single Mo adatom on Al(111) with Bi in a quarter of its top layer; DFT-PBEsol (remark: the same calculation in r2SCAN+rVV10 missed its lab check on metal adatoms; the adatom is metastable, as it's lower once it enters or rearranges the surface; the adatom is partly embedded, or the surface buckles under it; the added element's arrangement is assumed); adsorption energy from the free atom (negative if bound) -4.643 eV
reaction Sc(cyclo[C(CH2)CHCHCHCH])(MeCp)2* → Sc(MeCp)2* + cyclo[C(CH2)CHCHCHCH]* on Al/Sc-terminated Al3Sc(111); harmonic transition-state theory on optB88-vdW//rev-vdW-DF2 (remark: the same calculation in rev-vdW-DF2 missed its lab check on barriers; the surface itself rearranges); log10 of the backward rate constant in s⁻¹ (300 °C, per site at unit coverages) 6.9
substitutional Mo on Si sites at the (113) twin boundary of C54-TiSi$_{2}$, substituted atom: Si, distance to boundary plane: 1.9 Å, area per solute: 0.72 nm², axis convention: a < b < c; DFT-r2SCAN (remark: not checked against measurements); segregation energy from a substitutional site in bulk TiSi2 (negative if bound) -1.11 eV
cubic AlN (aluminum nitride) (#216), Na interstitial at the (111) intrinsic stacking fault, in the q = +1 charge state; r2SCAN (VASP) (remark: not checked against measurements; uncertain by about 0.02 eV from the potential step across the fault); segregation energy (on the lowest site in the fault, negative if bound, from the side of the polar fault on which the guest's energy is lower) -1.035 eV
Ir growth on Ir(211) by thermal ALD with alternating Ir(CH2CHCHCH2)Cp and N$_{2}$H$_{4}$ pulses, doses: 10 Pa for 2 s then 100 Pa for 10 s, with 5 s purges; a mean-field microkinetic model on RPBE//rev-vdW-DF2 (worse than guessing on published processes) (remark: this model missed its lab check; every site acts as a step edge in the model; the precursor already loosens a ligand as it lands; the model has no sink for the precursor's carbon, so any that stays limits growth; self-limited growth); net Ir growth per cycle (300 °C) 6.6 atoms/nm²; net Ir growth per cycle (400 °C) 3.7 atoms/nm²
amorphous In-Ga-Zn oxide (In:Ga:Zn = 10:1:1), In atom (bonded to 6 O; 2.65 Å from the defect) at two interstitial H from a split H2 (charge 0; as one H on metal and a hydroxyl; the metals nearest to either H are In at 1.9 Å, In at 2.0 Å, In at 2.5 Å, In at 2.6 Å and In at 2.7 Å); DFT-r2SCAN (remark: not checked against measurements; a learned potential made the glass; with the core hole its sign may differ); initial-state In 1s binding-energy shift (relative to its element's mean in the defect-free film) 0.38 eV; initial-state In 1s binding-energy shift (relative to the same atom without the defect) 0.47 eV
non-crystalline In-Zn oxide of metal composition In:Zn = 2:1, Zn atom (bonded to 4 O; to 5 O without the defect; 3.80 Å from the defect) at interstitial H (charge -1; as a hydroxyl; nearest metals Zn at 2.4 Å, Zn at 2.6 Å, In at 2.7 Å, In at 2.8 Å and In at 2.8 Å); LAK on r2SCAN geometries (remark: such values missed their lab check; a learned potential made the glass; it may ionize in a larger cell; metals trap two of the electrons, and in HSE06 such forms are almost never as stable as charge +1); quadrupole coupling C_Q of ⁶⁷Zn -22.6 MHz
isolated Hf adatom on Au(111); r2SCAN+rVV10; energy in the hcp hollow less that in the fcc hollow -0.036 eV
HfSi(210) surface reaction CH$_{3}$I* → CH$_{3}$* + I* (Si-terminated slab, cell edges b < c < a); r2SCAN+rVV10//rev-vdW-DF2 (remark: the same calculation in rev-vdW-DF2 missed its lab check); activation barrier from the adsorbed reactant 0.70 eV; energy of the transition state relative to the gas-phase reactant -0.35 eV
surface reaction Co(CO)$_{3}$(NO)_ads → Co(CO)$_{3}$_ads + NO_ads at the Co/Si-terminated (110) surface of CoSi$_{2}$; rev-vdW-DF2 (remark: this method missed its lab check; a bond is so stretched that an adsorbate may be little more than its pieces; a ligand is bound by another atom than usual; the saddle has no imaginary mode on a rigid slab; it probably has a faster way to split); activation barrier from the adsorbed reactant 0.00 eV
hydroxylated α-cristobalite SiO$_{2}$(101) (single silanols, 4.9 OH/nm²), loss peak (mostly the O-H stretch of weakly hydrogen-bonded OH bonded to Si) in the infrared difference spectrum (after less before, reacting groups only, field normal to the surface, 20 cm-1 line width) of the step O-SiMe3* + Si2Cl6 → O-Si(SiCl3)Cl2* + SiMe3Cl (earlier: SiMe3(NMe2) binds at O-H and loses NMe2 as HNMe2; SiCl3 = trichlorosilyl), lateral cell size 1.6 nm²; r2SCAN+rVV10 (remark: not checked against measurements; the product may have lower forms); infrared intensity lost (per cell, as that of one line of the same height) 29 km/mol
4H-silicon carbide (#186), O$_{i}$-Mg$_{Si}$ complex, 4H polytype, charge -1, spin 1/2, on the quasi-cubic site of Si, about Cs symmetry, nucleus: Si with 4 C at 1.85 to 1.89 Å, 4.46 Å from the atom with the most spin, mean of 2 alike; DFT-HSE06; net spin on the atom (in its Voronoi cell) 0.008 electrons; net s spin on the atom (in its PAW sphere) 0.001 electrons; net p spin on the atom (in its PAW sphere) 0.004 electrons; net d spin on the atom (in its PAW sphere) 0.001 electrons
amorphous In$_{2}$O$_{3}$, O atom (bonded to 3 In; 3.40 Å from the defect) at an O vacancy with one H 3.3 Å away (charge -1; as H on metal; the missing O was bonded to 3 In; the metals nearest to the vacant site are In at 1.4 Å, In at 1.9 Å, In at 2.3 Å, In at 3.1 Å and In at 3.8 Å); HSE06 on r2SCAN geometries (remark: such values missed their lab check; a learned potential made the glass; metals trap two of the electrons, and in HSE06 such forms are almost never as stable as charge +1); quadrupole coupling C_Q of ¹⁷O 5.82 MHz
SiCl$_{3}$OH* → SiCl$_{3}$* + OH* on O-precovered, Si-terminated Mo$_{3}$Si(110) (11.8 O/nm²), simulation cell of 1.35 nm² in the surface plane; harmonic transition-state theory on RPBE//rev-vdW-DF2 (remark: the layer has a lower arrangement that the search missed; the surface itself rearranges; only an estimate, as no saddle converged); log10 of the reaction probability per collision from the gas (300 °C, if the layer doesn't block it) -26.8
uncoated hexagonal La$_{2}$O$_{3}$ (0001), ordered monolayer of the sulfonic acid C10H5F17O3S (R-SO3H → RSO3* + H*, R = 1H,1H,2H,2H-perfluorodecyl, H* on a surface anion), grafting density 2.49 molecules/nm², 1 per simulation cell; optB88-vdW on rev-vdW-DF2 geometries (remark: this kind of calculation missed its lab check; such changes were mostly too negative; includes a rearrangement of the surface); change in work function on coating (the step in the vacuum level, with no band bending) -0.35 eV
zinc-blende GaP (F-43m), Cu on Ga's site, charge -1, spin 1/2, about C1 symmetry, nucleus: P with 4 Ga at 2.36 to 2.38 Å, 5.89 Å from the atom with the most spin, mean of 2 alike; PBEsol on HSE06 geometries; net spin on the atom (in its Voronoi cell) 0.027 electrons
amorphous multicomponent oxide with In, Ga and Zn cations in a mole ratio of 1:4:1, Ga atom (bonded to 4 O; 3.96 Å from the defect) at an O vacancy (charge 0; the missing O was bonded to 3 Ga; nearest metals Ga at 1.5 Å, Ga at 1.6 Å, Ga at 2.6 Å, Ga at 3.5 Å and Zn at 3.5 Å); HSE06 on r2SCAN geometries (remark: such values missed their lab check; a learned potential made the glass; the sign means little, as η is near 1); quadrupole coupling C_Q of ⁷¹Ga -7.2 MHz
Zr at a Hf site in the (110) twin boundary of the monoclinic HfO$_{2}$ polymorph, substituting for Hf 2.0 Å from the boundary plane, charge state 0, 1 solute per 1.15 nm²; DFT-r2SCAN (remark: not checked against measurements); segregation energy from a substitutional site in bulk HfO2 (negative if bound) -0.02 eV
trigonal W$_{2}$C (ditungsten carbide) (#162), point defect Ge$_{C}$, lowest-energy inequivalent site; DFT-r2SCAN (remark: not checked against measurements); solution energy (against bulk Ge and diamond) 4.66 eV
ZnEt2 adsorbed on GaAs(100)-(2×2), ending in As-S pairs, coverage 0.78 per nm², intact; ωB97M-V//r2SCAN+rVV10 (remark: not checked against measurements; at best metastable, as a reacted form is lower in r2SCAN+rVV10); adsorption energy (negative if bound) -0.88 eV
interstitial Cl beneath the Si-terminated (10-11) surface of hexagonal MoSi$_{2}$, 1.4 chlorine atoms per nm², in the most stable of the sites lying up to 2.15 Å under the surface; rev-vdW-DF2 (remark: metastable, as a structure with a displaced host atom lies over 1 eV lower); largest displacement of a host atom 1.01 Å; strain energy of the host lattice 4.20 eV
bare (0001) surface of θ-TaN ending in an Ta layer, ordered monolayer of the carboxylic acid C5H10O2 (R-COOH → RCOO* + ½ H2, R = butyl), grafting density 3.84 molecules/nm², 2 per simulation cell; BEEF-vdW on rev-vdW-DF2 geometries (remark: this kind of calculation missed its lab check; such changes were mostly too negative; a carboxylate has bent over, and binds through its carbon too); change in work function on coating -2.17 eV
gas-phase dissociative electron attachment e⁻ + ScCl2(OtBu) → ScCl2⁻ + OtBu; B2GP-PLYP-D3(BJ)//ωB97X-D3(BJ) (remark: not checked against measurements); thermochemical threshold energy at 0 K 3.85 eV
elementary step RhCl3* → RhCl2* + Cl* on RhAl(110) (Al/Rh termination, Rh precoverage 15.8 nm⁻²), in-plane cell area 1.01 nm²; optB88-vdW//rev-vdW-DF2 (remark: the same calculation in rev-vdW-DF2 missed its lab check on clean surfaces' barriers; the surface itself rearranges; the clean surface's value is doubtful); energy of the transition state less that on the clean surface, both relative to the gas -0.53 eV